## Ba2OsBiO6 (R-3), at 6 GPa
PBEsol results
remark: not the ground state
volume per atom: 15 Å^3/atom

## Ni3Ag (Pm-3m), at the lattice parameters of Ni3In
HSE06 results
theoretical VBM–CBM gap: 0.0 eV

## TlPbGaH6 (P3m1)
LDA results
ΔEf: 0.2 eV/atom

## TiIr3 (R-3m)
PBEsol+DMFT results
theoretical VBM–CBM gap: 0.0 eV